DFT results

At the r²SCAN level, a Zn atom (with a share of the trapped electrons; neighbours O at 2.01, 2.02 and 2.03 Å; nearest metal Zn at 2.56 Å; 1.86 Å from the defect) at an O vacancy holding one H (charge -1; as H on metal; the missing O was bonded to 1 In and 2 Zn; nearest metals In at 1.7 Å, Zn at 1.8 Å, Zn at 1.9 Å, Zn at 2.5 Å and Zn at 3.2 Å) in underdense amorphous InGaZnO₄ of density 5.24 g/cm³ (remark: a learned potential made the glass; metals trap two of the electrons, and in HSE06 such forms are almost never as stable as charge +1) shows a Δns in the atomic sphere relative to the same atom without the defect of 0.05.